Computed values

When In5As3SO2 (space group Pmm2) is calculated with PBEsol (remark: doubtful: the cell and its end members may not have kept one structure), the mixing energy relative to In5As3S3 and In5As3O3 in the Pmm2 structure is 25.91 meV atom⁻¹.